Computed values

1. CaZn5 (space group P6/mmm), r2SCAN structure: LAK ballistic conductance per area (across the (0001) plane) 0.552 ×10¹⁵ S/m², ballistic conductance per area (across the (10-10) plane) 0.557 ×10¹⁵ S/m², ballistic conductance per area (across the (11-20) plane) 0.586 ×10¹⁵ S/m², ballistic conductance per area (across the (10-11) plane) 0.644 ×10¹⁵ S/m²
2. surface reaction RhH(PF3)2(ads) + H(ads) → Rh(PF3)2(ads) + H2(ads) on Al/Rh-terminated RhAl(110): harmonic transition-state theory on rev-vdW-DF2 (remark: this method missed its lab check on barriers; a much lower path may exist; only an estimate, as no saddle converged) log10 of the forward rate constant in s⁻¹ (200 °C, per site at unit coverages) -5.3, log10 of the forward rate constant in s⁻¹ (300 °C, per site at unit coverages) -2.3, log10 of the forward rate constant in s⁻¹ (400 °C, per site at unit coverages) -0.1, log10 of the backward rate constant in s⁻¹ (300 °C, per site at unit coverages) -0.4
3. ordered In0.125Al0.875N (space group No. 8), Fe interstitial defect, alloy with ordered site occupancies: DD-RSH-CAM (remark: a lower state may be missing; this method missed its lab check) highest stable charge 3 e, lowest stable charge 0.00 e
4. anatase titanium(IV) oxide, vacancy on the Ti sublattice, charge -4, atom: O with 2 Ti at 1.79 to 1.80 Å, 2.3 Å from the defect: PBEsol ΔSCF on r2SCAN geometries (remark: such values missed their lab check) core-level O 1s binding-energy shift (relative to the perfect crystal) -0.78 eV
5. initially clean Cu(111) with 4.6 Br atoms added per nm², recoil ejection of Br from the surface, one trajectory with 3.613 eV imparted along the outward normal to Br lying 0.01 Å below the uppermost atom and held to the surface by 3 Br-Cu bonds, 0.66 nm² surface cell at 0 K: r2SCAN molecular dynamics kinetic energy of the Br along the normal (at 17.54 fs) 3.08 eV, kinetic energy of the Br along the normal (at 38.74 fs) 2.18 eV, kinetic energy of the Br along the normal (at 64.41 fs) 1.43 eV, kinetic energy of the Br along the normal (at 90.59 fs) 0.98 eV, kinetic energy of the Br along the normal (at 126.33 fs) 0.66 eV
6. gas-phase reaction GaMe2(SMe) → GaMe2 + SMe: a collision-limit estimate on ωB97M-V//PBE0-D3(BJ) (remark: not checked against measurements) log10 of an upper bound on the high-pressure rate constant in s⁻¹ (200 °C) -19.7, log10 of an upper bound on the high-pressure rate constant in s⁻¹ (300 °C) -13.1, log10 of an upper bound on the high-pressure rate constant in s⁻¹ (400 °C) -8.4
7. reaction Al(N(CH3)2)(hfac)* → Al(hfac)* + N(CH3)2* on Al-terminated θ-CuAl2(001), hfac: hexafluoroacetylacetonate: optB88-vdW//rev-vdW-DF2 (remark: the same calculation in rev-vdW-DF2 missed its lab check; the barrier may be far too high, as the path may not begin at the reactant's lowest pose) activation barrier from the adsorbed reactant 1.42 eV
8. additional H atom in a-TaN, one cell, most stable site, distances to neighboring Ta atoms 1.90, 1.94 and 1.98 Å, without ZPE correction: r2SCAN (remark: not checked against measurements; a learned potential made the glass) solution energy at the most stable site (per atom, from H2 gas) -0.31 eV
9. V–Fe pair (neutral atoms, isolated), energies in the center-of-mass system, collision at zero impact parameter, lowest state found: scalar-relativistic r2SCAN (remark: not checked against measurements) distance of closest approach (at 300 eV) 0.688 Å, distance of closest approach (at 1000 eV) 0.509 Å, distance of closest approach (at 3000 eV) 0.3453 Å
10. gaseous N,N'-diisopropyl-N'',N''-dimethylguanidine (Hguan), C atom (bonded to 3 H and N; one of 2 alike), molecule in isolation: r2SCAN ΔSCF on r2SCAN+rVV10 geometries core-level C 1s binding energy (from the vacuum level, calibrated to one measured line) 291.00 eV, core-level C 1s binding-energy shift (relative to C bonded to 4 H in gaseous CH4) 0.16 eV, initial-state part of the C 1s shift (relative to C bonded to 4 H in gaseous CH4) 0.86 eV, final-state (screening) part of the C 1s shift (relative to C bonded to 4 H in gaseous CH4) -0.70 eV
11. amorphous Ta2O5 with 4.7 OH per nm², reaction O-H* + HfCl4 → O-HfCl3* + HCl at a full inhibitor layer of butanethiol (bound by BuSH + OH* → C4H9S* + H2O; 3.1 per nm²), less one molecule per cell,, 1.27 nm² cell: r2SCAN+rVV10 (remark: an unconfirmed saddle; one patch of a glass that a learned potential made; the slab has a lower form) Bader charge of the reacting O atom at the transition state -1.24 e, Bader charge of the reacting H atom at the transition state 0.46 e, Bader charge of the reacting Hf atom at the transition state 2.49 e, Bader charge of the reacting Cl atom at the transition state -0.48 e
12. Si2H6 adsorbed on Si-terminated NiSi2(111) precovered with 3.3 acac per nm², 1.54 nm² cell, acac: acetylacetonate: rev-vdW-DF2 net Bader charge on the adsorbate 0.00 e, work function change on adsorption 0.13 eV, highest harmonic wavenumber of the adsorbate 2176 cm-1
13. the reaction Ti(N(CH3)2)2(NH3)(Cp)* → Ti(N(CH3)2)2(Cp)* + NH3* on N/Ti-terminated TiN(100): RPBE//rev-vdW-DF2 activation barrier from the adsorbed reactant 0.31 eV
14. Cl⁺ fragment ion production via e⁻ + HfCl2(NH2)2 → HfCl(NH2)2 + Cl⁺ + 2e⁻ in the gas phase: ωB97M-V//ωB97X-D3(BJ) (remark: not checked against measurements) thermochemical threshold energy at 0 K 18.39 eV
15. gas-phase reaction Hf(CH3O)(MeCp)2(CH3) + Si(OH)(NH2)3 → Hf(OSi(NH2)3)(MeCp)2(CH3) + CH3OH, second reactant: a molecular model of a silanol on nitride; surface modeled: silicon nitride: PBE0-D3(BJ)//ωB97X-D3(BJ) (remark: not checked against measurements) activation enthalpy at 298 K (from separated reactants, singlet path) -11.1 kJ/mol
16. cubic indium monophosphide (space group No. 216), vacancy on the P sublattice, charge 0, spin 1/2, about D2d symmetry, nucleus: P with 4 In at 2.55 to 2.57 Å, 2.57 Å from the atom with the most spin, mean of 8 alike: HSE06 (remark: this charge is never the stable one; a mean over unlike nuclei or directions; the isotropic part lacks core polarization) isotropic ³¹P hyperfine coupling a 83.0 MHz, axial ³¹P hyperfine coupling b (A∥ = a + 2b) 12.5 MHz
17. dissociative ionization of gaseous GaH3(C2H4) by electron impact to give GaH3 + C2H4⁺ + 2 e⁻: PBE0-D3(BJ)//ωB97X-D3(BJ) (remark: not checked against measurements) thermochemical threshold energy at 0 K 10.60 eV
18. gas-phase reaction Al(CH3CH(CH3)O)(CH3)2 + Si(OH)(OSiH3)3 → Al(OSi(OSiH3)3)(CH3CH(CH3)O)(CH3) + CH4, second reactant: a molecular model of a lone silanol; surface modeled: silica: transition-state theory with Eckart tunneling on PW6B95-D3(BJ)//ωB97X-D3(BJ) (remark: not checked against measurements; overstated, as the saddle lies below the reactants) log10 of the rate constant in cm³ molecule⁻¹ s⁻¹ (100 °C, high-pressure limit) -13.2, log10 of the rate constant in cm³ molecule⁻¹ s⁻¹ (200 °C, high-pressure limit) -14.4, log10 of the rate constant in cm³ molecule⁻¹ s⁻¹ (300 °C, high-pressure limit) -15.1, log10 of the rate constant in cm³ molecule⁻¹ s⁻¹ (400 °C, high-pressure limit) -15.5
19. monoclinic HfO2 (space group P21/c), interstitial Ta, charge +2, spin 1/2, about C1 symmetry, nucleus: O with 4 Hf at 2.15 to 2.46 Å, 1 Ta at 2.39 Å and 1 O at 2.41 Å, 2.39 Å from the atom with the most spin: r2SCAN on HSE06 geometries quadrupole coupling eQVzz/h of ¹⁷O -2.84 MHz, net spin on the atom (in its Voronoi cell) 0.013 electrons
20. single-layer BN stacked on polar single-layer Ga2Se3 with the α-In2Se3 structure, √7×√7 on √3×√3 cells, rotated by 11°, the polar layer strained to fit, the polar layer's dipole away from BN, which lies on its sixfold side: rev-vdW-DF2 (remark: not checked against measurements) valence band maximum relative to the vacuum above -5.996 eV, conduction band minimum relative to the vacuum above -5.134 eV
21. gaseous W(C6H6), name: (benzene)tungsten: binary-encounter-Bethe (BEB) theory on Hartree-Fock orbitals with an ωB97M-V threshold (remark: not checked against measurements; Hartree-Fock's electronic state may differ from DFT's; a ground state's spin is unsure) peak total electron-impact ionization cross section 19.7 Å², electron energy at the peak of the ionization cross section 66 eV
22. zinc blende gallium monophosphide (space group No. 216), H interstitial defect, defects of charge -1 at 1 × 10²⁰ cm⁻³, no scattering by free electrons or holes: r2SCAN + T-matrix and Boltzmann transport (remark: this method missed its lab check on dopants that give free carriers; the defect's scattering is probably a little low; may not be converged in the phonon mesh) lattice thermal conductivity at 300 K (with only the defect's force-constant change, as if it had no mass) 38.2 W/(m K)
23. amorphous InGaZnO4 of low density (5.24 g/cm³), O atom (bonded to 1 In, 1 Ga and 1 Zn; 2.57 Å from the defect) at interstitial H (charge -1; as a hydroxyl; nearest metals Zn at 2.5 Å, In at 2.7 Å, In at 2.7 Å, Zn at 3.1 Å and In at 3.3 Å): HSE06 on r2SCAN geometries (remark: such values missed their lab check; a learned potential made the glass; it may ionize in a larger cell; metals trap two of the electrons, and in HSE06 such forms are almost never as stable as charge +1; includes a lasting rearrangement of the glass) quadrupole coupling C_Q of ¹⁷O 4.24 MHz
24. F interstitial in amorphous In-Ga-Zn-O (In:Ga:Zn = 1:2:1), charge state -1, F⁻ ion bound to one Ga at 2.01 Å and one In at 2.40 Å: r2SCAN (remark: a learned potential made the glass) highest harmonic wavenumber of the defect's atoms, with the host held 341 cm-1, Bader charge of that F -0.81 e